First-principles data

With SevenNet-l3i5+D3(BJ) (machine-learned potential), we obtain for calcite-type SrCO3 (+1.5% axial strain in the [1-100] direction) a ΔE vs. the undeformed cell of 0.580 meV/atom and a uniaxial normal stress (compression negative) of 0.872 GPa.

Calculations on SiGe (space group R-3m) (+1% (10-10) biaxial strain) with DFT (LDA) yield a ΔE vs. the undeformed cell of 2.411 meV/atom and an average in-plane normal stress (+ tensile, − compressive) of 1.826 GPa.

With MS2, we obtain for Si2GeSn (space group P-4m2) (+1% (001) biaxial strain) a ΔE vs. the undeformed cell of 1.872 meV/atom and an average in-plane normal stress (+ tensile, − compressive) of 1.298 GPa.

Calculations on a 2D form of PbO (ε_biax = +1% in plane) with DFT (PBEsol) yield a ΔE vs. the undeformed cell of 0.950 meV/atom and a mean in-plane stress (σ_xx + σ_yy)/2 (negative in compression) of 0.544 N/m.

With PET-OMat-S (machine-learned potential), we obtain for A15 V3Ge (space group Pm-3n) (-4.5% (001) biaxial strain) a ΔE vs. the undeformed cell of 46.26 meV/atom and an average in-plane normal stress (+ tensile, − compressive) of -14.74 GPa.

With DFT (PBE), we obtain for Al2GaIn2Sb5 (space group Imm2) (+4.5% shear, axes [010] and [100]) a ΔE vs. the undeformed cell of 3.549 meV/atom and a shear stress of 0.768 GPa.

Calculations on GaSc5Y2N8 (space group P4/mmm) (-1% (001) biaxial strain) with DFT (PBEsol) yield a ΔE vs. the undeformed cell of 2.986 meV/atom and an average in-plane normal stress (+ tensile, − compressive) of -4.182 GPa.

Calculations on ZnCr2O4 (space group Fd-3m) (-1.2% biaxial strain in the (001) plane) with MACE-MPA-0 (machine-learned potential) (remark: not the ground state) yield a ΔE vs. the undeformed cell of 2.069 meV/atom and an average in-plane normal stress (+ tensile, − compressive) of -2.550 GPa.

Calculations on ZrWO5 (space group Pmn21) (+3.6% biaxial strain in the (010) plane) with DFT (PBEsol) (remark: doubtful: the cell's symmetry or starting geometry may have kept it from a lower structure) yield a ΔE vs. the undeformed cell of 37.19 meV/atom and an average in-plane normal stress (+ tensile, − compressive) of 8.913 GPa.

With SevenNet-l3i5+D3(BJ) (machine-learned potential), we obtain for Ti2HfBa3O9 (space group Amm2) (+2.4% axial strain in the [001] direction) a ΔE vs. the undeformed cell of 4.165 meV/atom and a uniaxial normal stress (compression negative) of 3.953 GPa.

With PET-MAD-S 1.6 (machine-learned potential), we obtain for C14 Os2Zr (under biaxial strain of +2.4% in the (0001) plane, other dimensions fixed) a ΔE vs. the undeformed cell of 35.25 meV/atom and an average in-plane normal stress (+ tensile, − compressive) of 13.14 GPa.

With DFT (PBE), we obtain for Ta2SrBaO6 (space group P4/mmm) (-0.8% axial strain in the [100] direction) a ΔE vs. the undeformed cell of 0.719 meV/atom and a uniaxial normal stress (compression negative) of -2.263 GPa.

With DFT (PBEsol), we obtain for Ge2Si2C (space group R3m) (-2% (0001) biaxial strain) (remark: doubtful) a ΔE vs. the undeformed cell of 8.090 meV/atom.

Calculations on wurtzite GaSb (-1.2% axial strain in the [11-20] direction) with DFT (PBEsol) yield a ΔE vs. the undeformed cell of 1.124 meV/atom and a uniaxial normal stress (compression negative) of -1.021 GPa.

With MACE-MPA-0 (machine-learned potential), we obtain for AlAg2Li (space group P4/mmm) (+0.5% (001) biaxial strain) a ΔE vs. the undeformed cell of 0.157 meV/atom and an average in-plane normal stress (+ tensile, − compressive) of 0.316 GPa.

Calculations on MoWO6 (space group P21/m) (+3% (001) biaxial strain) with rev-vdW-DF2 (remark: doubtful) yield a ΔE vs. the undeformed cell of 18.32 meV/atom.

Calculations on thortveitite-type Mg2As2O7 (space group C2/m) (+3% biaxial strain in the (010) plane, other dimensions held) with DFT (PBEsol) yield a ΔE vs. the undeformed cell of 15.23 meV/atom and an average in-plane normal stress (+ tensile, − compressive) of 6.346 GPa.

Calculations on a 2D form of SnSSe (uniaxially strained in-plane by +0.75%, normal to a shortest lattice vector) with DFT (PBE) yield a ΔE vs. the undeformed cell of 0.345 meV/atom and an in-plane uniaxial stress (+ tensile, − compressive) of 0.445 N/m.

With DFT (PBE), we obtain for a 2D form of Bi2Br3I3 (uniaxially strained in-plane by +4.8%, normal to a shortest lattice vector) a ΔE vs. the undeformed cell of 3.879 meV/atom and an in-plane uniaxial stress (+ tensile, − compressive) of 0.424 N/m.

Calculations on WO3 (space group Pm-3m) (+0.75% biaxial strain in the (001) plane) with PET-OMat-S (machine-learned potential) yield a ΔE vs. the undeformed cell of 3.042 meV/atom and an average in-plane normal stress (+ tensile, − compressive) of 4.454 GPa.

Calculations on Ni6FePt (space group Fm-3m) (+0.75% (001) biaxial strain) with EAM (force field) yield a ΔE vs. the undeformed cell of 0.643 meV/atom and an average in-plane normal stress (+ tensile, − compressive) of 1.209 GPa.

Calculations on cubic TaNaO3 (space group Pm-3m) (-3% axial strain in the [001] direction) with SevenNet-0+D3(BJ) (machine-learned potential) yield a ΔE vs. the undeformed cell of 16.00 meV/atom and a uniaxial normal stress (compression negative) of -14.36 GPa.

With SevenNet-l3i5 (machine-learned potential), we obtain for WGeSi (space group Cm) (+1.2% axial strain in the [100] direction) a ΔE vs. the undeformed cell of 1.569 meV/atom and a uniaxial normal stress (compression negative) of 2.829 GPa.

With DFT (PBEsol), we obtain for rock-salt AgCl (space group Fm-3m) (-1.5% biaxial strain in the (110) plane) a ΔE vs. the undeformed cell of 1.126 meV/atom and an average in-plane normal stress (+ tensile, − compressive) of -0.570 GPa.